DFT results

At the DFT-PBEsol level, InZnAg<sub>2</sub>La (space group Cmcm) shows a mean nearest-neighbour (NN) distance of indium for a coordination number of 5 of 2.707 Å.